{"compound": "an antiparallel bilayer of ZrSe2 in AbC AcB stacking", "system": "at +2% biaxial strain, sites lettered from the bottom, anions in capitals", "method": "rev-vdW-DF2 with spin-orbit coupling", "remark": "not checked against measurements", "electrostatic potential offset Δφ of the upper layer relative to the lower (averaged over atomic positions) [mV]": 58.8}
{"compound": "a parallel bilayer of BN in Ab Bc stacking", "system": "under a vertical pressure of 4 GPa, sites lettered from the bottom, anions in capitals", "method": "rev-vdW-DF2 with spin-orbit coupling", "remark": "not checked against measurements", "electrostatic potential offset Δφ of the upper layer relative to the lower (averaged over atomic positions) [mV]": 236.4}